Simulation summary

| Compound | Symmetry | Case | Functional | Remark | Result | experiment |
|---|---|---|---|---|---|---|
| C40 vanadium disilicide | P6222 | +2.4% uniaxial strain along [11-20], other dimensions held | DFT-r2SCAN | - | calculated band gap 0.0 eV | unstrained VSi2 (P6222): band gap = 0 eV (a metal, no gap) |
| In3TeS2 | C2/m | - | r2SCAN+D3(BJ) | - | mean distance from Te to its 3 nearest neighbours 2.823 Å; mean distance from S to its 3 nearest neighbours 2.536 Å | - |
| CsRbLi4BiSb | Pmm2 | - | DFT-r2SCAN | without LO-TO splitting | top optical phonon 389 cm-1 | - |
| cadmium diarsenide | I4122 | -2.4% uniaxial strain along [110] | GLLB-SC | - | calculated smallest direct gap 1.136 eV | - |
| YScP2 | R-3m | - | DFT-r2SCAN | - | volume 21 Å³/atom | - |
| orthorhombic zinc silicon nitride | - | - | HSE12s | - | calculated band gap 5.1 eV | - |
| Mg5S4Se | I4/mmm | - | PET-OMAD-S (machine-learned potential) | without LO-TO splitting | top optical phonon 338 cm-1 | - |
| sphalerite (zinc sulfide) | - | -3% uniaxial strain along [001], other dimensions held | DFT-HSE06 | - | calculated smallest direct gap 3.309 eV | unstrained ZnS (sphalerite, F-43m): band gap = 3.67 eV |
| Hg4Zn4Se7S | P1 | - | DFT-HSE06 | - | energy of formation -0.6 eV/atom | - |
| ScCuPb | F-43m | on the lattice of ScAuPb | DFT-r2SCAN | - | mean distance to the nearest neighbour 2.850 Å; mean distance from the Cu site to its 8 nearest neighbours 2.850 Å | - |
| tetragonal silicon disulfide | - | - | sX-LDA | - | calculated smallest direct gap 3.864 eV | - |
| cinnabar (HgS) | P3221 | - | SCAN0 | - | calculated smallest direct gap 3.201 eV | band gap = 2.1 eV (cinnabar (alpha), direct) |
| LaNi2Ga | P63/mmc | - | DFT-r2SCAN | - | density of states within about 0.2 eV of the Fermi level 0.692 states/eV per atom | - |
| HgCd3Se4 | P-43m | - | DFT-PBEsol | - | volume 28 Å³/atom | - |
| AgTlSe2 | R-3m | - | DFT-r2SCAN | - | density 8.357 g/cm³; mean distance to the nearest neighbour 2.824 Å; lattice constant a 4.058 Å; lattice constant c 19.66 Å; mean distance from the Tl site to its 6 nearest neighbours 2.934 Å | - |
| Al6AsN5 | P31m | - | DFT-r2SCAN | - | shear modulus (Hill average) 105.2 GPa; Young's modulus (Hill average) 263.1 GPa; highest zone-centre vibration of the computed cell 730.7 cm⁻¹; energy of mixing from AlN and AlAs in the P63mc structure 180.6 meV/atom; Poisson's ratio (Hill average) 0.250; longitudinal speed of sound in a polycrystal 9.402 km/s | - |
| CaPtH2 | R-3m | - | SCAN+rVV10 | - | calculated band gap 1.0 eV | - |
| Mg2Si | Fm-3m | +3% shear strain between [001] and [110] | DFT-PBEsol | - | energy relative to the unstrained cell 2.709 meV/atom; shear stress 1.336 GPa | - |
| Pb2SSe | I41/amd | - | SCAN | - | volume 28 Å³/atom | - |
| ScSn3C3N | Pm | on the lattice of GaSn3C3N | SevenNet-0 (machine-learned potential) | - | lowest optical phonon at the zone centre (negative if imaginary) 87.18 cm⁻¹ | - |
| ZnAsP | C2 | - | DFT (LDA) | - | volume 19 Å³/atom | - |
| Pt3Pd | I4/mmm | +1.5% biaxial strain in the (001) plane | DFT-PBEsol | - | lowest optical phonon at the zone centre (negative if imaginary) 117.1 cm⁻¹ | - |
| Hf4Ga3Si5 | Cm | - | WC | doubtful: it includes the strain energy of another functional's geometry | energy of formation -0.6 eV/atom | - |
| MgY3N | Pm-3m | +3% biaxial strain in the (001) plane, other dimensions held | DFT-r2SCAN | - | energy relative to the unstrained cell 20.89 meV/atom; mean in-plane stress, positive in tension 4.420 GPa | - |